When hexagonal Hf3CrAl3Ge2 (space group P-62m, hexagonal) is calculated with r2SCAN, the normalized volume derivative of the magnetic moment, (V/M)(dM/dV) is 2.00 and the inverse volume compressibility is 130 GPa.